DFT results

Q: What does r2SCAN give for the (C_O + H_i) complex in alpha-quartz silica (space group P3_221) (charge -1) (remark: such values missed their lab check)?
A: The O 1s XPS binding energy shift from the pristine host (initial-state approximation, one atom 3.1 Å away from the defect center) is -0.87 eV, the initial-state O 1s BE shift vs. the perfect crystal (avg. of 2 atoms, 3.2 Å from defect center) is -1.44 eV and the O 1s XPS binding energy shift from the pristine host (initial-state approximation, one atom 3.3 Å away from the defect center) is -1.24 eV.

Task: estimate the r2SCAN result for Cl on O's site next to a vacancy of Al in alpha-Al2O3 (space group R-3c) (charge -2) (remark: such values missed their lab check).
Answer: initial-state O 1s core-level binding-energy shift relative to the perfect crystal (single atom 3.1 Å from the defect center, lower value of the 2 inequivalent sites at that distance) -0.65 eV and O 1s BE(defective) − BE(pristine), initial state only, single atom, higher-valued of 2 kinds of site at 3.1 Å from the defect centre -0.59 eV

Q: What does r2SCAN give for the (H_i + H_i) complex in monoclinic zirconia (space group P2_1/c) (charge 0) (remark: such values missed their lab check)?
A: The O 1s XPS binding energy shift from the pristine host (initial-state approximation, one atom 4.7 Å away from the defect center) is 0.06 eV and the O 1s XPS binding energy shift from the pristine host (initial-state approximation, one atom 4.8 Å away from the defect center) is 0.06 eV.

Q: What does r2SCAN give for the (Sn_Hf + F_i) complex in monoclinic hafnium oxide (space group P2_1/c) (charge -1) (remark: such values missed their lab check)?
A: The O 1s XPS binding energy shift from the pristine host (initial-state approximation, one atom 3.4 Å away from the defect center) is -0.29 eV, the initial-state O 1s core-level binding-energy shift relative to the perfect crystal (single atom 3.6 Å from the defect center, lower value of the 2 inequivalent sites at that distance) is -0.43 eV, the O 1s BE(defective) − BE(pristine), initial state only, single atom, higher-valued of 2 kinds of site at 3.6 Å from the defect centre is 0.08 eV, the initial-state O 1s core-level binding-energy shift relative to the perfect crystal (single atom 4.0 Å from the defect center, lower value of the 2 inequivalent sites at that distance) is -0.28 eV, the O 1s BE(defective) − BE(pristine), initial state only, single atom, higher-valued of 2 kinds of site at 4.0 Å from the defect centre is 0.01 eV and the O 1s XPS binding energy shift from the pristine host (initial-state approximation, one atom 4.3 Å away from the defect center) is -0.56 eV.

Q: What does r2SCAN give for the (C_O + v_O) complex in β-gallium oxide (space group C2/m) (charge +2, on the O site with 4 Ga at 1.87 to 2.08 Å and the O site with 3 Ga at 1.84 to 1.94 Å) (remark: such values missed their lab check)?
A: The O 1s XPS binding energy shift from the pristine host (initial-state approximation, one atom 1.8 Å away from the defect center) is 2.77 eV, the O 1s XPS binding energy shift from the pristine host (initial-state approximation, one atom 2.5 Å away from the defect center) is 0.81 eV, the O 1s XPS binding energy shift from the pristine host (initial-state approximation, one atom 2.7 Å away from the defect center) is 0.29 eV, the O 1s XPS binding energy shift from the pristine host (initial-state approximation, one atom 2.9 Å away from the defect center) is 1.02 eV, the initial-state O 1s core-level binding-energy shift relative to the perfect crystal (single atom 3.4 Å from the defect center, lower value of the 2 inequivalent sites at that distance) is 0.54 eV and the O 1s BE(defective) − BE(pristine), initial state only, single atom, higher-valued of 2 kinds of site at 3.4 Å from the defect centre is 0.79 eV.

Task: estimate the r2SCAN result for Si on Hf's site next to a vacancy of O in HfZrO4 (space group Pc) (polar orthorhombic phase, Hf and Zr in alternate (001) planes, charge -2, on the O site with 2 Hf at 2.04 to 2.13 Å and 1 Zr at 2.17 Å) (remark: such values missed their lab check).
Answer: O 1s XPS binding energy shift from the pristine host (initial-state approximation, one atom 1.9 Å away from the defect center) 0.35 eV, O 1s XPS binding energy shift from the pristine host (initial-state approximation, one atom 2.1 Å away from the defect center) 0.22 eV, initial-state O 1s core-level binding-energy shift relative to the perfect crystal (single atom 2.8 Å from the defect center, lower value of the 2 inequivalent sites at that distance) -0.90 eV, O 1s BE(defective) − BE(pristine), initial state only, single atom, higher-valued of 2 kinds of site at 2.8 Å from the defect centre -0.80 eV, O 1s XPS binding energy shift from the pristine host (initial-state approximation, one atom 2.9 Å away from the defect center) -0.09 eV and O 1s XPS binding energy shift from the pristine host (initial-state approximation, one atom 3.1 Å away from the defect center) -0.84 eV

Q: What does r2SCAN give for Se on O's site in InGaZnO4 (space group P2/m) (Ga and Zn ordered in rows, charge +4, on the O site with 1 Ga at 1.94 Å and 3 In at 2.21 to 2.23 Å) (remark: such values missed their lab check)?
A: The initial-state O 1s ΔBE referenced to the defect-free host (1 atom, distance to defect center 3.1 Å, algebraic maximum over 3 nonequivalent sites at that distance) is 1.42 eV, the O 1s XPS binding energy shift from the pristine host (initial-state approximation, one atom 3.3 Å away from the defect center) is 1.43 eV, the O 1s XPS binding energy shift from the pristine host (initial-state approximation, one atom 3.4 Å away from the defect center) is 1.43 eV, the O 1s XPS binding energy shift from the pristine host (initial-state approximation, one atom 4.2 Å away from the defect center) is 2.09 eV and the O 1s XPS binding energy shift from the pristine host (initial-state approximation, one atom 4.7 Å away from the defect center) is 1.67 eV.